Within RPBE//rev-vdW-DF2, the reaction Ru(C2H5)Cp(CO)* → Ru(C2H5)(Cp)* + CO* on Ru(0001) (remark: this method puts whole depositions too far uphill) is found to have a ΔE<sub>rxn</sub> (species adsorbed separately) of -0.39 eV.
Within rev-vdW-DF2, MoF<sub>3</sub>(a) → MoF<sub>2</sub>(a) + F(a) on the Mo(321) facet (remark: this method puts whole depositions too far uphill) is found to have a ΔE<sub>rxn</sub> (species adsorbed separately) of -0.69 eV.
Within RPBE//r²SCAN+rVV10, the reaction MoO2Br2 → MoOBr2* + O* on clean (001) surface of C54-TiSi<sub>2</sub> (1.57 nm² cell) (remark: not checked against measurements; other bonds change too; the slab has a lower form) is found to have a final-state energy with products adsorbed, relative to reactants at infinite separation of -3.59 eV.
Within RPBE//rev-vdW-DF2, CH<sub>3</sub>N(C)CH<sub>2</sub>CH<sub>2</sub>N(CH<sub>2</sub>)CH<sub>3</sub>(ads) → CH<sub>3</sub>N(C)CH<sub>2</sub>CH<sub>2</sub>N(CH)CH<sub>3</sub>(ads) + H(ads) on NiAl(110) with mixed Al/Ni termination (remark: not checked against measurements) is found to have a ΔE<sub>rxn</sub> (species adsorbed separately) of 0.31 eV.
Within optB88-vdW//rev-vdW-DF2, the reaction CH3OH* → CH3* + OH* on Rh(111) precovered with 1.9 acac per nm² (1.57 nm² cell, acac: acetylacetonate) (remark: not checked against measurements) is found to have a ΔE<sub>rxn</sub> (species adsorbed separately) of -0.02 eV.
The reaction N-H* + HfCl4 → N-HfCl3* + HCl (first ligand exchange) on aminated monoclinic HfO2(001), with 3.8 bridging NH2 and 3.8 bridging OH per nm² (1.06 nm² cell) was studied in HSE06-D3(BJ)//r²SCAN+rVV10 (remark: not checked against measurements; other bonds change too), where its energy of reaction between isolated reactants and isolated products equals -0.47 eV, its ΔE<sub>rxn</sub> from the separated reactants to the adsorbed products, prior to desorption equals -0.84 eV and its E<sub>des</sub> (product) equals 0.37 eV.
*CH<sub>3</sub>N(CH<sub>2</sub>)CHCN(CH<sub>3</sub>)CH<sub>3</sub> + *O → *CH<sub>3</sub>N(CH)CHCN(CH<sub>3</sub>)CH<sub>3</sub> + *OH on Co(0001) was studied in r²SCAN+rVV10//rev-vdW-DF2 (remark: not checked against measurements), where its ΔE<sub>rxn</sub> (species adsorbed separately) equals 0.03 eV.
Within r²SCAN+rVV10//rev-vdW-DF2, the SiCl<sub>2</sub>SiCl<sub>3</sub>* fragmentation step giving SiCl<sub>3</sub>* + SiCl<sub>2</sub>* on a NiSi(111) slab with an Ni/Si mixed termination (remark: not checked against measurements) is found to have a ΔE<sub>rxn</sub> (species adsorbed separately) of -0.90 eV.